When Hg2Zn3S2Te3 in Imm2, No. 44 is calculated with PBEsol, the formation enthalpy is -0.35 eV per atom. When a ruthenium substitutional on iron (Ru_Fe) in MnFeCo2 in P4/mmm, No. 123 (1 of 8 replaced) is calculated with r²SCAN+rVV10, the average DOS within approximately ±0.4 eV of the Fermi level is 0.499 states/eV per atom, the electron spin polarization in an energy window around EF is 27.45 %, the net spin magnetisation per cell is 72.31 μ_B and the maximum spin magnetic moment on a single atom is 3.257 μ_B. We ran PBEsol+D3(BJ) on a neutral S vacancy (site 1 of 3) in InGaS3 in P61 (30-atom cell, from the pure elements) (remark: doubtful: it includes the strain energy of another functional's geometry) and found that its formation enthalpy is 2.84 eV. When a neutral oxygen monovacancy (V_O) (site 1 of 8) in CaLa3Ti4O12 in Pm, No. 6 (pure-element reservoirs, 40-atom supercell) is calculated with PBEsol, the formation enthalpy is 6.22 eV. We ran HSE06 on a silver substitutional on palladium (Ag_Pd) in TiPdSi in Pnma, No. 62 (1 of 8 replaced) (remark: doubtful: it includes the strain energy of another functional's geometry) and found that its energy of substitution is 2.20 eV. When a strontium substitutional on barium (Sr_Ba) (6-fold site) in Ba8AuN2 in C2/m, No. 12 (4.17% Sr substitution) is calculated with OFR2, the average DOS within approximately ±0.4 eV of the Fermi level is 0.897 states/eV per atom. We ran BEEF-vdW on the (100) surface plane of SrAu2P in I-4m2, No. 119 (6.5 Å thick film) and found that its calculated band gap is 0.00 eV. When SrAu2SnS4 in I222, No. 23 is calculated with LDA, the hole effective mass (harmonic mean over directions) is 0.666 mₑ. We ran PET-OMat-S (machine-learned potential) on a selenium substitutional on tellurium (Se_Te) (next to 1 Cd and 3 Mg) in Mg3Cd3S4Te2 in P3m1, No. 156 (1 of 8 replaced) and found that its energy of substitution is -0.84 eV. Experiment gives UHg2 (P6/mmm) a formation enthalpy of -3.9 kcal/mol. We ran r2SCAN on UHg2 in P6/mmm, No. 191 (remark: doubtful: it includes the strain energy of another functional's geometry) and found that its formation enthalpy is -0.08 eV per atom. We ran HSE12 on the (110) surface plane of Mg4Ga2N in I41/amd, No. 141 (4.5 Å thick film) and found that its calculated band gap is 0.00 eV. We ran r2SCAN on a silver substitutional on gold (Ag_Au) in SrAu2Ga in P63/mmc, No. 194 (1 of 16 replaced) and found that its average DOS within approximately ±0.4 eV of the Fermi level is 0.443 states/eV per atom. We ran WC on a cadmium substitutional on copper (Cd_Cu) in CaCu2O4 in Pmna, No. 53 (1 of 8 replaced) and found that its net spin magnetisation per cell is 1 μ_B and its maximum spin magnetic moment on a single atom is 0.323 μ_B. We ran PBEsol on Mn5Si in P-62m and found that its a-axis length is 4.235 angstrom, its c is 4.050 angstrom, its density ρ is 7.992 g/cm3, its avg. NN distance rNN is 2.403 angstrom and its smallest interatomic separation is 2.362 angstrom. We ran HISS on Zn substituting for Ga (site 1 of 3) in Ba2AgGa4Ge3 in C222 (1 in 12) and found that its average DOS within approximately ±0.4 eV of the Fermi level is 0.260 states/eV per atom. When the (100) surface plane of SrScP in P4/nmm, No. 129 (22.9 Å thick film) is calculated with HSE06, the calculated band gap is 0.00 eV. When a neutral W vacancy (site 3 of 3) in TaW5Mo2 in Pbam (32-atom cell, from the pure elements) is calculated with PBEsol (remark: doubtful), the formation enthalpy is 3.75 eV. We ran r²SCAN+rVV10 on a neutral Se vacancy in CsCrSe2 in R-3m (52-atom cell, from the pure elements) (remark: doubtful: it includes the strain energy of another functional's geometry) and found that its formation enthalpy is 3.12 eV. When a neutral magnesium monovacancy (V_Mg) in Mg2GeSe4 in I-42m, No. 121 (supercell size: 35 atoms) is calculated with r2SCAN, the net spin magnetisation per cell is 2 μ_B and the maximum spin magnetic moment on a single atom is 0.233 μ_B. We ran PBEsol on O substituting for N in Hf4BN2 in Cmcm (1 in 12) and found that its average DOS within approximately ±0.4 eV of the Fermi level is 0.372 states/eV per atom. When the (100) surface plane of Zn2GaNO2 in Cmc21, No. 36 (4.8 Å thick film) is calculated with vdW-DF3-opt1, the IP is 5.65 eV. We ran r2SCAN on BaSr2Te2S in C2/c, No. 15 and found that its formation enthalpy is -2.15 eV per atom. We ran HISS on the (10-10) surface plane of HfZr2 in P6/mmm, No. 191 (12.9 Å thick film) and found that its workfunction is 3.17 eV. We ran HSEsol on the (010) surface plane of PbHfO3 (lead hafnate) in P21/m, No. 11 (6.9 Å thick film) and found that its electron affinity (EA) is 2.13 eV. When the (110) surface plane of delta-lithium aluminate (9.6 Å thick film) is calculated with GW (G₀W₀@r²SCAN) (remark: doubtful), the calculated lowest direct bandgap is 6.727 eV. When a two-dimensional crystal of InBiS in C2/m, No. 12 (3-layer stack) is calculated with rVV10, the hole effective mass (harmonic mean over directions) is 0.149 mₑ. When Co3NiAg2Al6 in I4mm is calculated with PBEsol, the average volume per atom is 12.9 Å³/atom. We ran HSE06 on the (001) surface of NbRuP in Pnma (10.7 Å film) and found that its workfunction is 3.90 eV. We ran BEEF-vdW on a selenium substitutional on phosphorus (Se_P) (site 2 of 4) in In4GaP4Sb in Cm, No. 8 (1 of 12 replaced) and found that its energy of substitution is 0.07 eV. We ran PET-OMat-S (machine-learned potential) on the (100) surface plane of CaNiPN in P4/nmm, No. 129 (10.9 Å thick film) and found that its γ_surf is 1.18 J m-2. We ran PBEsol on CaLa3Pt2 in Pmc21 and found that its min. optical phonon freq. at Γ (imag. as negative) is 38.01 cm⁻¹. Experiment gives HgS (phase not stated) a density of 7.73 g/cm³. When HgS (mercury sulfide) in Pmmn, No. 59 is calculated with r2SCAN, the a-axis length is 4.208 angstrom, the b-axis lattice constant is 13.32 angstrom, the c is 6.099 angstrom, the density ρ is 6.780 g/cm3, the avg. NN distance rNN is 2.534 angstrom and the smallest interatomic separation is 2.522 angstrom.